First-principles data

## monoclinic CoNi2Cu in C2/m
EAM (force field) results
B_0: 167 GPa

## monoclinic ordered Mg0.8Zn0.2S0.4Te0.6 in Cm, constrained to the Cd4ZnS2Te3 lattice
SCAN results
hole effective mass m_h* harmonically averaged over directions: 0.397 m0

## cubic ZnO in F-43m
LDA results
ν_VRH: 0.384
polycrystalline longitudinal sound velocity: 5.997 km s⁻¹
shear sound speed (polycrystalline): 2.599 km s⁻¹
θ_D from elastic constants: 387.2 K
lab value: ZnO (P63mc): Poisson's ratio = 0.34, Debye temperature = 416 K; ZnO (zincite, P63mc): longitudinal speed of sound = 6.4 km/s, transverse speed of sound = 2.95 km/s

## orthorhombic Ta3VW2N6 in Pmm2, +3% isotropic strain within the (001) plane
GGA-PBEsol results
mean density of states in a window of roughly ±0.4 eV centred on E_F: 0.360 states/eV per atom
strain energy: 43.80 meV/atom
mean biaxial stress (tension positive): 21.96 GPa